Crystal; Space group; Theory; Hole conductivity effective mass (directional harmonic mean) [m0]
strontium cadmium selenide (Sr2CdSe3); Immm; r2SCAN meta-GGA; 0.510